Simulation summary

| crystal | symmetry | method | cell volume per atom [Å³ per atom] |
|---|---|---|---|
| Ge<sub>2</sub>SiP<sub>4</sub> | Pnma | r2SCAN+rVV10 | 21.4 |
| InSnSiN<sub>3</sub> | Pmn2<sub>1</sub> | r2SCAN+rVV10 | 14.2 |